We ran r²SCAN+rVV10 on a film of Au(111) on calcite-structured MgCO$_{3}$(10$\bar{1}$4) and found that its interfacial spacing d is 2.67 Å.
We ran r²SCAN+rVV10 on Mo(110) on ZnGa2O4(001) (spinel structure) and found that its interfacial spacing d is 1.88 Å.
When a film of Sr(111) on MnP-structured NiGe(011) is calculated with r²SCAN+rVV10, the interfacial spacing d is 1.74 Å.
We ran r²SCAN+rVV10 on a film of Pd(001) on Nb-terminated 211 MAX-structured Nb$_{2}$AlC(0001) and found that its interfacial spacing d is 2.13 Å.
When a film of In(101) on HfO$_{2}$($\bar{1}$11) (baddeleyite type) is calculated with r²SCAN+rVV10, the interfacial spacing d is 2.26 Å.
When a film of Tl(0001) on HfO$_{2}$(210) (polar orthorhombic hafnia type) is calculated with r²SCAN+rVV10, the interfacial spacing d is 2.25 Å.
When Ta(110) on MoN(10−10) (δ-MoN structure) is calculated with r²SCAN+rVV10, the interfacial spacing d is 1.54 Å.
We ran r²SCAN+rVV10 on Y(0001) on TaN(10−11) (ε-TaN structure) and found that its interfacial spacing d is 1.42 Å.